First-principles data

With MS2, we obtain for SnCuSc [P6$_3$mc, #186] a theoretical band gap E$_g$ of 0.00 eV.

With HSE06, we obtain for Pd$_3$Cu [I4/mmm, #139] a theoretical band gap E$_g$ of 0.00 eV.